Calculated properties

When an O atom (bonded to 4 In at 2.02 to 2.24 Å) in amorphous InGaO_x (In/Ga = 3/1) (defect-free quenched configuration #6) is calculated with r2SCAN meta-GGA (remark: such values missed their lab check; a learned potential made the glass), the ¹⁷O quadrupolar coupling constant C_Q is -2.35 MHz and the asymmetry parameter η of the electric field gradient tensor is 0.59.

When an O vacancy next to 2 substitutional N on 2 neighboring O sites, near the interface of amorphous Al2O3 on amorphous SiO2 (distance from interface 1 into the amorphous Al2O3: 1.2 Å) is calculated with HISS (remark: one site in one model; the glass itself may hold the carrier; the same calculation in HSE06 missed its lab check), the thermodynamic transition level ε(+3/+2) relative to the valence band maximum of amorphous Al2O3 is 0.82 eV.

We ran HSE06 hybrid DFT on Mg on Ga's site with added H near the interface of Si3N4 on the polar faces of GaN (3.2 Å from the Si3N4/Ga-face GaN(0001) interface (interface 1), on the GaN side) (remark: one site in one model; its depth differs with its charge; not checked against measurements) and found that its hydrogen binding energy referenced to the free atom (Fermi energy at the GaN valence-band maximum, positive if favourable) is 5.29 eV, its H binding energy relative to the gas-phase atom (positive when bound, EF midway between the VBM and CBM of GaN) is 3.68 eV and its H removal energy referenced to the free atom at EF = Ev + Eg of GaN (positive if bound) is 2.08 eV.

When an O atom (bonded to 1 In, 1 Ga and 2 Zn; 2.82 Å from the defect) at an O vacancy with one H 2.0 Å away (charge -1; as H on metal; the missing O was bonded to 1 In, 1 Ga and 1 Zn; the metals nearest to the vacant site are Zn at 1.6 Å, Ga at 1.7 Å, In at 2.3 Å, Zn at 3.4 Å and In at 3.4 Å) in amorphous In-Ga-Zn oxide (In:Ga:Zn = 5:1:6) is calculated with r2SCAN meta-GGA (remark: such values missed their lab check; a learned potential made the glass; it may ionize in a larger cell; metals trap two of the electrons, and in HSE06 such forms are almost never as stable as charge +1), the ¹⁷O quadrupolar coupling constant C_Q is 2.23 MHz and the asymmetry parameter η of the electric field gradient tensor is 0.42.

When the Rh(111)/Pca2_1-Hf0.5Zr0.5O2(111)/Rh(111) junction in short circuit (6 cation planes thick, ordered alloy, fcc Rh strained to fit the film, abrupt single-domain model, polarization counted from cubic fluorite, with 1 O added for each outermost cation at its top interface, polarized toward the top interface) is calculated with r²SCAN+rVV10 (remark: the same calculation in HSE06 missed its lab check), the electron injection barrier at the electrode from which the polarization points away is 2.18 eV, the EC − EF at the interface that the polarisation points towards is 2.96 eV, the hole barrier height for polarization directed away from the interface is 2.43 eV and the hole barrier Φh at the interface with positive bound polarization charge is 1.64 eV.

We ran r²SCAN+rVV10 on bilayer MgI2 (parallel stacking) sliding AbC AbC to AbC BcA (stacking listed bottom to top, anions in uppercase) (remark: not checked against measurements) and found that its AbC AbC stacking interlayer binding energy is 11.01 meV/Å^2, its sliding barrier starting from the AbC AbC stacking configuration is 14.23 meV per unit cell, its Eb per area for sliding from AbC AbC stacking order is 0.953 meV/Å^2, its sliding barrier out of AbC BcA stacking is 12.42 meV per unit cell and its peak interlayer shear stress out of AbC AbC stacking is 197 MPa.

We ran rev-vdW-DF2//r²SCAN+rVV10 on S-covered Nb(110) at a coverage of 6.5 S atoms/nm², starting from the clean surface (0.92 nm^2 surface supercell) (remark: r2SCAN+rVV10 missed its lab check on level shifts) and found that its work function Φ is 5.39 eV and its change in work function from the unmodified surface is 0.67 eV.

We ran r2SCAN meta-GGA on a potassium substitutional on silicon in CoSi2 [Fm-3m, no. 225] and found that its QTAIM atomic charge q(K) is 0.50 e, its local magnetic moment on K is 0 μ_B, its relaxation volume is 15.6 Å³, its minimum K-Co distance is 2.45 Å and its minimum K-Si distance is 2.82 Å.

When CH3OH(ads) → CH2OH(ads) + H(ads) on Mo(110) at a C6H6 precoverage of 1.7 nm⁻² (cell cross-section 1.75 nm^2) is calculated with rev-vdW-DF2 (remark: not checked against measurements), the reaction energy for separately adsorbed reactants and products is -0.60 eV.

We ran ωB97M-V/C-PCM//B3LYP-D4 on the rupture of the Si–N linkage of Si(NH2)(OH)2-NH2, a molecular model of silicon nitride, by F⁻ together with NH4⁺ in aqueous medium (1 M pre-complexed etchant, +3 explicit H2O, associative route) (remark: this method missed its lab check; in ωB97M-V/SMD it lies below a neighboring minimum, so is no barrier from that side) and found that its Gibbs energy ΔG of transition state 2 (transfer of hydrogen) relative to the infinitely separated reactants at 25 °C is 26.7 kJ mol⁻¹.

We ran DD-PBE0 on HSE06 geometries on a selenium substitutional on oxygen in baddeleyite-type HfO2 (charge +3, spin 1/2, on the O site with 3 Hf at a mean 2.08 Å, about C1 symmetry, nucleus: Hf with 6 O at 2.00 to 2.30 Å and 1 Se at 2.55 Å, 2.55 Å from the atom with the most spin) (remark: this charge is never the stable one) and found that its spin density integrated over the atom's Voronoi cell is 0.001 electrons.

We ran r²SCAN on HSE06 geometries on N on O's site next to Si on Zr's site in monoclinic ZrO2 [P21/c] (charge +2, spin 1/2, on the O site with 3 Zr at a mean 2.09 Å, about C1 symmetry, nucleus: Zr with 6 O at 2.05 to 2.28 Å and 1 N at 2.24 Å, 2.24 Å from the atom with the most spin) (remark: the isotropic part is numerically unsure by about 3 MHz; the isotropic part lacks core polarization; in a test radical the isotropic part was over 25% off the all-electron value) and found that its isotropic component of the ⁹¹Zr hyperfine tensor is 7.03 MHz.

We ran DD-PBE0 on HSE06 geometries on a strontium substitutional on hafnium in ordered Hf0.5Zr0.5O2 [Pc, no. 7] (polar orthorhombic phase, Hf and Zr in alternate (001) planes, charge -1, spin 1/2, about C1 symmetry, nucleus: Sr with 8 O at 2.32 to 3.06 Å, part of the defect, 2.34 Å from the atom with the most spin) (remark: this charge is never the stable one; the isotropic part lacks core polarization) and found that its strontium-87 Fermi-contact hyperfine coupling is -18.5 MHz and its axial hyperfine constant b(⁸⁷Sr) (with A∥ = a + 2b) is -6.82 MHz.

We ran r2SCAN meta-GGA on an O atom (bonded to 2 Ga at 1.82 to 1.83 Å) in amorphous GaZnO_x (Ga/Zn = 1/1) (defect-free quenched configuration #8) (remark: such values missed their lab check; a learned potential made the glass; the sign means little, as η is near 1) and found that its ¹⁷O quadrupolar coupling constant C_Q is -4.85 MHz and its asymmetry parameter η of the electric field gradient tensor is 0.95.

When thermal ALD of Al3Sc on Al/Sc-terminated Al3Sc(111) from Sc(Me-amd)3, then Al(CH3CH(CH2)CH3)3 (doses: 10 Pa for 2 s then 100 Pa for 10 s, with 5 s purges, Me-amd: N,N'-dimethylacetamidinate) is calculated with a mean-field microkinetic model on rev-vdW-DF2 (worse than guessing on published processes) (remark: this model missed its lab check; the precursor already loosens a ligand as it lands; the model has no sink for the precursor's carbon, so any that stays limits growth; saturation is unsure, as dense layers rebuild the surface; the cycles deposit an excess of the co-reactant's metal, with solid AlN favoured; the co-reactant alone keeps depositing its own metal), the net areal density of Sc atoms added per cycle at 200 °C is 0.00 atoms/nm².

We ran r2SCAN meta-GGA on an O atom (bonded to 3 Ga; 2.74 Å from the defect) at an O vacancy (charge +2; the missing O was bonded to 4 Ga; nearest metals Ga at 2.1 Å, Ga at 2.2 Å, Ga at 2.3 Å, Ga at 2.5 Å and Ga at 3.4 Å) in amorphous Ga2O3 (remark: such values missed their lab check; a learned potential made the glass) and found that its ¹⁷O quadrupolar coupling constant C_Q is 5.53 MHz and its asymmetry parameter η of the electric field gradient tensor is 0.05.

When a Zn atom (bonded to 4 O; 2.83 Å from the defect) at an O vacancy holding two H (charge +2; as one H on metal and a hydroxyl; the missing O was bonded to 1 In and 3 Zn; nearest metals Zn at 1.9 Å, Zn at 2.0 Å, In at 2.2 Å, Zn at 2.2 Å and Zn at 2.8 Å) in amorphous InZnO_x (In/Zn = 1/2) is calculated with r2SCAN meta-GGA (remark: such values missed their lab check; a learned potential made the glass), the ⁶⁷Zn C_Q is 30.8 MHz and the asymmetry parameter η of the electric field gradient tensor is 0.33.

When a defect pair of a nitrogen substitutional on oxygen and a titanium substitutional on indium in bixbyite In2O3 [Ia-3, no. 206] (charge +3, spin 1/2, on the In site with 6 O at a mean 2.19 Å, about C1 symmetry, nucleus: O with 4 In at 2.11 to 2.27 Å, 3.41 Å from the atom with the most spin) is calculated with r²SCAN on HSE06 geometries, the ¹⁷O NQCC is 1.87 MHz and the spin density integrated over the atom's Voronoi cell is 0.016 electrons.

When the protolytic elimination of HCl from VOCl3 + HCOOH to form VO(HCOO)Cl2 in the gas phase is calculated with transition-state theory with Eckart tunneling on CCSD(T)//ωB97X-D3(BJ) (remark: the same calculation in ωB97M-V missed its lab check on rates; its basis overbinds saddles with such heavy atoms, so the barrier is probably too low), the log10 k_HPL at 100 °C (k in cm³/molecule/s) is -19.3, the log10 k_HPL at 200 °C (k in cm³/molecule/s) is -18.3, the log10 k_HPL at 300 °C (k in cm³/molecule/s) is -17.6 and the log10 k_HPL at 400 °C (k in cm³/molecule/s) is -17.1.

When an extra H atom placed interstitially in amorphous In-Ga-Sn-Zn oxide with In:Ga:Sn:Zn = 2:1:1:2 is calculated with r2SCAN meta-GGA (remark: a learned potential made the glass; not checked against measurements; some of its traps are shallow in r2SCAN, and may ionise in a larger cell), the standard deviation σ across sites of the energy of H bound as O–H beside two trapped electrons with respect to hydridic H, both at charge -1 is 0.41 eV.

When initially unpassivated ZrN(100) with fluorine adsorbed to an areal density of 28.6 atoms/nm² (0.84 nm^2 surface supercell) is calculated with r²SCAN+rVV10 (remark: a rebuilt layer, which a real surface needn't reach; its electronic state is in doubt; the slab may be too thin), the number of broken back bonds per cell is 28.

When an H atom (neighbours Ga at 1.55 Å (which has 3 O), In at 1.95 Å (6 O); nearest O at 2.33 and 2.38 Å) at an O vacancy with one H 3.1 Å away (charge 0; as H on metal; the missing O was bonded to 1 In and 2 Ga; the metals nearest to the vacant site are Ga at 1.9 Å, Ga at 2.2 Å, In at 2.2 Å, Ga at 2.6 Å and Ga at 3.5 Å) in amorphous InGaO_x (In/Ga = 1/1) is calculated with r2SCAN meta-GGA (remark: a learned potential made the glass; it may ionize in a larger cell; this form is never the stable one in HSE06), the s-projected atomic spin population (PAW sphere) is 0.002 electrons.

When a cobalt substitutional on zinc in ordered ZnSe0.25S0.75 [P-43m, no. 215] (ordered alloy) is calculated with HSE06 hybrid DFT (remark: this method missed its lab check on levels), the E_ZPL (hole capture, initial charge -1) is 2.82 eV, the lattice relaxation energy for hole capture by the -1 charge state is 0.29 eV, the average phonon energy ⟨ħω⟩ for hole trapping at a defect of charge -1 is 26 meV, the lower bound on the Huang–Rhys factor S for hole capture in charge state -1 is 11.4, the classical barrier for nonradiative hole capture in charge state -1 is 5.45 eV and the emission maximum assuming radiative hole capture by a center of charge -1 is 2.52 eV.

When C on N's site next to C on N's site in BN [F-43m] (charge +1, spin 1/2, about C2v symmetry, nucleus: B with 3 N at 1.56 to 1.57 Å and 1 C at 1.57 Å, 1.57 Å from the atom with the most spin, mean of 4 alike) is calculated with HSE06 hybrid DFT (remark: in a test radical the isotropic part was over 25% off the all-electron value), the smallest-magnitude ¹¹B A-tensor principal component is -5.42 MHz, the boron-11 HFC principal value (second largest in magnitude) is -7.95 MHz, the principal ¹¹B hyperfine coupling constant with the largest absolute value is -9.72 MHz and the core-polarization correction to the ¹¹B Fermi-contact hyperfine coupling is -0.34 MHz.